* iron dichloride, nanosheet, in the MgCl2 lattice: PBE magnetic moment 1.33 μB per atom
* W3SnS3Se5 [P3m1]: PBE+D3(BJ) formation enthalpy -0.48 eV/atom
* TlI [Fm-3m], +1% biaxial strain in the (001) plane, other dimensions held: PBE lowest zone-center optical phonon frequency (negative if imaginary) 35.93 cm^-1, mean electronic dielectric constant ε∞ 5.375; vs experiment: unstrained TlI (Cmcm): electronic permittivity 7.7 (square of refractive index, labelled sodium D line)
* Pt2RuNiSi4 [Pm]: r2SCAN spin polarization around the Fermi energy 5.37 %, maximum site-projected spin moment 0.348 μ_B
* TiFe3O6 [R3], +2% biaxial strain in the (0001) plane: LDA average volume per atom 9.6 Å³ per atom
* Pb4MgSe3Te2 [R3m]: PET-OMAD-S (machine-learned potential) average volume per atom 28.7 Å³ per atom
* gallium monotelluride, nanosheet, isotropic in-plane strain of +3%: PBEsol EA 4.03 eV
* bcc wolfram: LDA (VWN) density of states N(E) averaged over approximately EF ± 0.2 eV 0.473 states/eV per atom, mean carrier speed at the Fermi energy 8.055 10⁵ m/s
* PtSe2, sheet, on the lattice of PtS2: PBE computed bandgap 1.04 eV
* KRbVF6 [F-43m]: PBE+U density of states N(E) averaged over approximately EF ± 0.2 eV 0.844 states/eV per atom, spin polarization around the Fermi energy 100 %, maximum site-projected spin moment 1.111 μ_B
* CoPt3Ni4Si8 [Pm]: r2SCAN density of states N(E) averaged over approximately EF ± 0.4 eV 0.258 states/eV per atom
* CoNiAl2 [P2_1], -3% strain along [100], no Poisson relaxation: r2SCAN mean NN distance 2.351 angstrom, distance from aluminum to the closest atom in its first coordination shell 2.338 angstrom, distance from aluminum to the furthest atom in its first coordination sphere 2.855 angstrom